Q: What does DFT-LDA give for MoWSr2O6 (Fm-3m)?
A: The magnetic moment per atom is 0.05 μB per atom.

Q: What does DFT (PBE) give for a two-dimensional (2D) nanosheet of SnPbGeSe4 (remark: doubtful)?
A: The work function Φ is 5.63 eV.

Q: What does DFT (PBE) give for W2Nb (I4/mmm) (+1.6% biaxial strain parallel to (001), zero out-of-plane strain)?
A: The mean nearest-neighbour distance is 2.799 angstrom, the shortest center-to-vertex distance in the W coordination polyhedron is 2.780 angstrom and the d_max from W to its first coordination shell is 2.839 angstrom.

Q: What does r2SCAN meta-GGA give for AlV6Sb (P-6m2) (at 7.5 GPa)?
A: The density of states N(E) averaged over approximately E_F ± 0.2 eV is 1.062 states/eV per atom.

Q: What does r2SCAN meta-GGA give for Ru2PbCaO6 (I-42m)?
A: The density of states N(E) averaged over approximately E_F ± 0.2 eV is 0.325 states/eV per atom, the electron spin polarization in an energy window around E_F is -81.44 % and the largest local spin magnetic moment μ_spin is 1.442 μB.

Task: estimate the optB86b-vdW result for In2Al3Sb2As3 (R3m) (remark: doubtful: it includes the strain energy of another functional's geometry).
Answer: ΔE_f -0.22 eV per atom

Q: What does MS2 give for ordered Ta0.5Nb0.5Ga3 (P4/mmm)?
A: The density of states N(E) averaged over approximately E_F ± 0.2 eV is 0.146 states/eV per atom.

Task: estimate the rev-vdW-DF2 result for ScBN2 (Pmm2).
Answer: orientationally averaged effective hole mass (harmonic average) 1.262 m₀